Relaxed structures from a DFT study of Ir(EtCp)(cod) adsorbed on Ir(211) precovered with 7.7 CO per nm²

They can include metastable forms and reference structures, such as a clean host or a free molecule. Learned potentials proposed many of the starting structures, and made any amorphous part.

A slab (C29H21Ir121O14), relaxed in rev-vdW-DF2 with the first 60 atoms held:
185
Lattice="13.643 0 0 -2.7286 13.3674 0 0 0 30" pbc="T T F"
Ir 6.822 0 6
Ir -0.273 1.337 6
Ir 6.276 2.674 6
Ir -0.819 4.01 6
Ir 5.73 5.347 6
Ir -1.364 6.684 6
Ir 5.184 8.02 6
Ir -1.91 9.357 6
Ir 4.639 10.694 6
Ir -2.456 12.031 6
Ir 2.183 0.446 6.788
Ir 8.732 1.782 6.788
Ir 1.637 3.119 6.788
Ir 8.186 4.456 6.788
Ir 1.091 5.792 6.788
Ir 7.64 7.129 6.788
Ir 0.546 8.466 6.788
Ir 7.094 9.803 6.788
Ir 0 11.139 6.788
Ir 6.549 12.476 6.788
Ir 11.187 0.891 7.575
Ir 4.093 2.228 7.575
Ir 10.642 3.565 7.575
Ir 3.547 4.901 7.575
Ir 10.096 6.238 7.575
Ir 3.002 7.575 7.575
Ir 9.55 8.912 7.575
Ir 2.456 10.248 7.575
Ir 9.004 11.585 7.575
Ir 1.91 12.922 7.575
Ir 0 0 8.363
Ir 6.549 1.337 8.363
Ir -0.546 2.674 8.363
Ir 6.003 4.01 8.363
Ir -1.091 5.347 8.363
Ir 5.457 6.684 8.363
Ir -1.637 8.02 8.363
Ir 4.912 9.357 8.363
Ir -2.183 10.694 8.363
Ir 4.366 12.031 8.363
Ir 9.004 0.446 9.151
Ir 1.91 1.782 9.151
Ir 8.459 3.119 9.151
Ir 1.364 4.456 9.151
Ir 7.913 5.792 9.151
Ir 0.819 7.129 9.151
Ir 7.367 8.466 9.151
Ir 0.273 9.803 9.151
Ir 6.822 11.139 9.151
Ir -0.273 12.476 9.151
Ir 4.366 0.891 9.938
Ir 10.914 2.228 9.938
Ir 3.82 3.565 9.938
Ir 10.369 4.901 9.938
Ir 3.274 6.238 9.938
Ir 9.823 7.575 9.938
Ir 2.729 8.912 9.938
Ir 9.277 10.248 9.938
Ir 2.183 11.585 9.938
Ir 8.732 12.922 9.938
Ir 13.362 1.339 10.698
Ir 6.27 2.666 10.706
Ir 12.811 4.019 10.674
Ir 5.707 5.348 10.714
Ir 12.27 6.682 10.675
Ir 5.158 8.017 10.731
Ir 11.724 9.363 10.689
Ir 4.609 10.687 10.732
Ir 11.185 12.021 10.699
Ir 4.077 13.355 10.718
Ir 2.154 0.432 11.477
Ir 8.704 1.761 11.496
Ir 1.612 3.109 11.472
Ir 8.154 4.455 11.492
Ir 1.075 5.803 11.484
Ir 7.584 7.118 11.535
Ir 0.54 8.46 11.463
Ir 7.041 9.797 11.527
Ir -0.02 11.139 11.483
Ir 6.5 12.466 11.537
Ir 10.096 6.227 12.236
Ir 9.559 8.912 12.234
Ir 9.02 11.615 12.24
Ir 11.184 0.897 12.261
Ir 4.108 2.212 12.293
Ir 10.61 3.539 12.256
Ir 3.552 4.888 12.294
Ir 2.991 7.558 12.303
Ir 2.448 10.236 12.299
Ir 1.892 12.927 12.306
Ir 5.979 4.002 13.038
Ir 12.529 5.313 13.026
Ir 11.976 8.04 13.027
Ir 13.631 0.037 13.104
Ir 6.534 1.323 13.051
Ir 13.082 2.686 13.097
Ir 4.95 9.349 13.206
Ir 4.403 12.055 13.245
Ir 5.488 6.652 13.261
Ir -2.181 10.692 13.272
Ir 1.308 4.433 13.739
Ir 0.219 9.761 13.727
Ir 1.862 1.775 13.802
Ir -0.371 12.507 13.844
Ir 0.636 7.088 13.932
Ir 9.068 0.473 13.973
Ir 8.397 3.105 13.952
Ir 7.954 5.77 13.968
Ir 7.416 8.437 13.991
Ir 6.858 11.148 13.982
Ir 10.422 4.913 14.481
Ir 9.924 7.55 14.484
Ir 9.262 10.22 14.502
Ir 4.307 0.896 14.601
Ir 10.986 2.362 14.621
Ir 3.768 3.526 14.577
Ir 8.858 12.896 14.594
Ir 3.105 6.169 14.705
Ir 2.588 8.866 14.71
Ir 1.996 11.547 14.685
C 5.074 6.376 15.206
C 4.518 9.238 15.164
C 3.918 12.028 15.185
Ir 13.34 1.421 15.479
C -1.847 10.751 15.506
C 7.563 2.956 15.596
H 1.046 3.772 15.735
C 0.025 7.231 15.651
C -1.3 12.133 15.733
C 8.867 0.554 15.821
C 8.051 5.628 15.829
H -1.171 9.915 15.761
C 6.853 11.188 15.849
H -0.888 4.962 15.905
C 7.369 8.378 15.855
C 10.432 10.661 16.132
O 5.03 9.326 16.229
O 5.582 6.334 16.274
O 4.368 12.134 16.274
C 9.989 12.085 16.278
C -2.43 12.948 16.347
C 4.601 0.835 16.433
C 0.288 3.317 16.416
C 4.091 3.581 16.406
H -0.443 12.163 16.408
C 2.568 5.914 16.466
H 10.034 7.843 16.506
C 1.572 11.382 16.483
O 7.046 2.866 16.625
C 2.334 8.725 16.553
C 11.027 2.639 16.76
C -0.723 4.354 16.809
O -0.278 7.377 16.763
O 8.808 0.641 16.973
H 11.225 0.564 16.995
H 1.871 2.003 17.022
H 9.97 2.517 17.044
O 8.2 5.528 16.975
O 7.455 8.333 17.007
O 6.961 11.229 17.003
C 11.852 1.451 17.124
H 10.831 4.765 17.102
H 9.26 12.207 17.089
C 0.822 2.265 17.193
C 11.542 3.941 17.322
H 11.559 8.153 17.387
C 10.49 8.364 17.403
C 10.178 9.847 17.404
H -2.165 13.167 17.393
O 4.312 3.66 17.541
H -0.236 5.018 17.544
O 4.821 0.794 17.571
O 2.231 5.729 17.556
O 1.34 11.305 17.614
O 2.293 8.649 17.703
H 9.131 10.01 17.696
H 10.787 10.324 18.2
H 10.032 7.859 18.265
H 11.541 3.853 18.426
C 12.509 1.364 18.507
C 0.269 1.986 18.574
H 12.574 0.299 18.777
H 0.956 1.329 19.128
H 0.257 2.942 19.126
H 11.831 1.813 19.253
